With r2SCAN+U, we obtain for Pb3Cu3(PO4)4 (C2/c, #15) a heat of formation of -1.98 eV per atom.

With r2SCAN, we obtain for Ca2PdZn16 (R3m) a heat of formation of -0.26 eV per atom.

Calculations on CsSnIF2 (Pm) with r2SCAN+rVV10 yield a heat of formation of -2.12 eV per atom.

Calculations on Zr5MnSb3 (P-62m) with r2SCAN yield a heat of formation of -0.66 eV per atom.

With r2SCAN, we obtain for CaLuAgS3 (C2/m, #12) a heat of formation of -1.79 eV per atom.

With r2SCAN, we obtain for Zr3Co2 (Immm) a heat of formation of -0.11 eV per atom.

With r2SCAN, we obtain for YFe2Co (R-3m) a heat of formation of -0.07 eV per atom.

Calculations on Li2BaGeSeS3 (Cm, #8) with r2SCAN yield a heat of formation of -1.42 eV per atom.

With r2SCAN, we obtain for Ni (I4/mmm, #139) a heat of formation of 0.09 eV per atom.

Calculations on CaFeRuB2 (I-4m2) with r2SCAN yield a heat of formation of -0.30 eV per atom.

Calculations on CsAtCl2 (R-3m, #166) with r2SCAN+rVV10 yield a heat of formation of -1.41 eV per atom.

Calculations on V6SnGe (Pm-3, #200) with r2SCAN yield a heat of formation of -0.23 eV per atom.

Calculations on BaRuZnGa2 (P4/mmm, #123) with r2SCAN yield a heat of formation of -0.47 eV per atom.

Calculations on Zr2PtAl3 (P6_3/mmc, #194) with r2SCAN yield a heat of formation of -0.89 eV per atom.

Calculations on K3AcPu2Te6 (C2/m) with r2SCAN+rVV10 yield a heat of formation of -1.55 eV per atom.

Calculations on CsWO2F3 (Imma, #74) with r2SCAN yield a heat of formation of -2.81 eV per atom.

Calculations on YAuTe2 (Cm, #8) with r2SCAN+rVV10 yield a heat of formation of -1.03 eV per atom.

Calculations on Y5ZrRh6 (Immm) with r2SCAN yield a heat of formation of -0.86 eV per atom.

Calculations on C8H4N4S2 (P2_1/c, #14) with r2SCAN+rVV10 yield a heat of formation of 0.17 eV per atom.

With r2SCAN+rVV10, we obtain for C18H20 (P2_1/c, #14) a heat of formation of -0.07 eV per atom.

With r2SCAN, we obtain for ThAgAsO (P4/nmm) a heat of formation of -2.05 eV per atom.

With r2SCAN, we obtain for Nb3C2 (P-3m1, #164) a heat of formation of -0.61 eV per atom.

With r2SCAN+rVV10, we obtain for Cs2InI5 (I4mm) a heat of formation of -1.21 eV per atom.

Calculations on BaAlPaO5 (C2/c, #15) with r2SCAN yield a heat of formation of -3.53 eV per atom.

Calculations on ScHf3Rh4 (Pmmm, #47) with r2SCAN yield a heat of formation of -0.94 eV per atom.

With r2SCAN, we obtain for Sr2Mg3In4 (Cmce) a heat of formation of -0.35 eV per atom.

Calculations on P2Se (C2/m, #12) with r2SCAN+rVV10 yield a heat of formation of 0.04 eV per atom.

Calculations on YRuO4 (P21/c) with r2SCAN yield a heat of formation of -2.30 eV per atom.

With r2SCAN, we obtain for K2SeO4 (Pnma) a heat of formation of -1.55 eV per atom. Experimentally, K2SeO4 (Pnma) has a formation enthalpy of -1120 kJ/mol (orthorhombic).

Calculations on NiMnSe3 (R-3) with r2SCAN yield a heat of formation of -0.49 eV per atom.

Calculations on Cs2BaOs3O12 (R-3m, #166) with r2SCAN yield a heat of formation of -1.55 eV per atom.

With r2SCAN, we obtain for Co3GeSi2 (P6/mmm, #191) a heat of formation of -0.26 eV per atom.